Computed values

| compound | space group | case | theory | remark | result | measured |
|---|---|---|---|---|---|---|
| La<sub>2</sub>Pt<sub>3</sub>Si | R-3m | (10-14) surface | r²SCAN | perhaps lowered by a distortion | E<sub>surf</sub> 1.00 J m-2 | - |
| Zn<sub>3</sub>BeS<sub>4</sub> | R3m | - | the study of doping limits (r2SCAN, against HSE06's band edges) | - | n-type dopability limit below the conduction-band minimum (CBM) 0.94 eV; Fermi-level limit for hole doping, measured upward from the top of the valence band -0.28 eV | - |
| Sr<sub>16</sub>Rh<sub>8</sub>Ta<sub>7</sub>NbO<sub>48</sub> | I4/m | (100) surface | r²SCAN | - | E<sub>surf</sub> 1.55 J m-2 | - |
| Ba6RhPt2 | Pnnm | - | r²SCAN | - | formation energy from the elements -0.54 eV per atom | - |
| antiperovskite Ca<sub>3</sub>BiN | - | - | HSE | - | theoretical E<sub>g</sub>^dir 1.03 eV; theoretical band gap in the presence of spin-orbit coupling 0.61 eV | - |
| Hf<sub>6</sub>CN<sub>5</sub> | C2/m | dilute Rh solute | r²SCAN | - | Rh solution energy E<sub>sol</sub> 1.45 eV; Rh solution enthalpy at saturation 1.97 eV; ΔV per Rh atom 3.4 Å^3 | - |
| Sr<sub>3</sub>Pd<sub>2</sub>Bi<sub>3</sub> | Cmcm | - | r²SCAN | - | net magnetization 0.00 μB per atom | - |
| Pb<sub>16</sub>Zn<sub>4</sub>Ti<sub>4</sub>Nb<sub>7</sub>SbO<sub>48</sub> | Cm | (010) surface | r²SCAN | - | E<sub>surf</sub> 0.75 J m-2 | - |
| MnW7(P2O7)8 | P-1 | - | r2SCAN+U | the magnetic order is undecided | max. atomic moment 4.18 μ_B; μ_0M_s 0.19 T; E(lowest non-FM order) − E(FM) 0.0 meV per magnetic atom | - |
| Sr24Ti7O36(CO4) | I-4m2 | - | r2SCANh | - | formation energy from the elements -3.12 eV per atom | - |
| YRuSn2 | Cmcm | - | r²SCAN | - | theoretical energy gap 0.00 eV | - |
| CsZnInSe<sub>3</sub> | Cmcm | - | HSE | - | theoretical E<sub>g</sub>^dir 1.95 eV; theoretical band gap in the presence of spin-orbit coupling 1.88 eV | - |
| wurtzite GaN | - | interstitial B (B<sub>i</sub>) | r²SCAN | with the framework broken | single-atom boron binding energy in the host -5.63 eV | - |
| V2O3 | C2/c | - | r2SCAN+U+rVV10 | - | rigidity modulus 97 GPa; Young's modulus E 255 GPa | V2O3 (α-Al2O3 type (trigonal), R-3c): shear modulus 81.2 GPa (single crystal, 298 K, Hill average, ultrasonic pulse) |
| SiAs | P63/mmc | (0001) surface, against: water | r2SCAN+rVV10 | - | E<sub>vac</sub> − E<sub>VBM</sub> (semilocal DFT) 4.89 eV; semilocal EA 4.30 eV | - |
| Zn2TiO4 | P4322 | - | r2SCANh | - | theoretical E<sub>g</sub>^dir 3.79 eV; crystallographic density D<sub>x</sub> 5.38 g/cm^3; E<sub>hull</sub> (compound itself excluded from the hull) 9 meV atom⁻¹ | Zn2TiO4 (cubic inverse spinel, Fd-3m): optical gap 3.44 eV (direct Tauc plot, phase assigned within multiphase powder, diffuse reflectance Tauc plot); Zn2TiO4 (spinel, Fd-3m): density 5.12 g/cm³ |
| Li<sub>2</sub>Mn<sub>3</sub>O<sub>7</sub> | P-1 | - | r2SCAN+U | the magnetic order is undecided | net magnetization 0.75 μB per atom | - |
| Ca2ZnF6 | P-31m | - | r2SCAN+rVV10 | - | net magnetization 0.00 μB per atom | - |
| Li<sub>3</sub>MgMnN<sub>3</sub> | R-3 | neutral vacant N site (VN) | r²SCAN | - | M<sub>tot</sub>(with vacancy) − M<sub>tot</sub>(pristine) 1 μ_B | - |
| CuHg<sub>2</sub>InSe<sub>4</sub> | I-42m | (101) surface | r²SCAN | - | E<sub>surf</sub> 0.28 J m-2 | - |
| Fe<sub>5</sub>GaAl<sub>4</sub> | P4/mmm | (001) surface | r²SCAN | - | r2SCAN molecular adsorption energy of H<sub>2</sub>O -0.29 eV | - |
| LiPdSb | P6<sub>3</sub>/mmc | (11-24) surface | GGA-PBEsol | - | E<sub>surf</sub> 0.72 J m-2 | - |
| Hf11N12 | P-1 | - | r²SCAN | - | surface energy γ of the lowest-energy face in its most stable termination at the nitrogen-rich limit 1.47 J m-2; WF of the most easily formed facet in its most stable termination at the nitrogen-rich chemical potential limit 2.22 eV | - |
| Ti<sub>3</sub>Cu<sub>4</sub>Al<sub>2</sub> | P6<sub>3</sub>/mcm | - | r²SCAN | - | net magnetization 0.48 μB per atom | - |
| D022-TiGa3 | I4/mmm | - | GGA-PBEsol | - | crystallographic density D<sub>x</sub> 7.01 g/cm^3; E<sub>hull</sub> (compound itself excluded from the hull) -50 meV atom⁻¹; density of states at the Fermi level 0.35 per eV per atom | - |
| Hg<sub>4</sub>CdTe<sub>4</sub>Se | I-4 | - | r2SCAN+rVV10 | - | formation energy from the elements -0.24 eV per atom | - |
| ScPdSn | P-62c | - | r2SCAN+rVV10 | - | particle elongation (Gibbs–Wulff construction) 1; Wulff shape flatness 1.15; ⟨γ⟩_Wulff 1.39 J m-2; E<sub>form</sub> (5 nm NP) -0.694 eV per atom; equilibrium crystal shape (ECS) sphericity Ψ 0.95 | - |
| Ni<sub>6</sub>O<sub>7</sub> | R-3 | - | r²SCAN | - | formation energy from the elements -1.09 eV per atom | - |
| Mg<sub>2</sub>TaIr<sub>3</sub> | P-3m1 | - | r²SCAN | - | formation energy from the elements -0.66 eV per atom | - |
| Mg<sub>7</sub>ZnAl<sub>8</sub>O<sub>8</sub>N<sub>8</sub> | P1 | - | HSE | - | net magnetization 0.00 μB per atom | - |
| MgAl<sub>2</sub>S<sub>4</sub> | Pnma | - | r2SCAN+rVV10 | - | formation energy from the elements -1.42 eV per atom | - |
| HgZn<sub>2</sub>S<sub>3</sub> | Fdd2 | - | r²SCAN | - | rigidity modulus 27 GPa; Young's modulus E 72 GPa | - |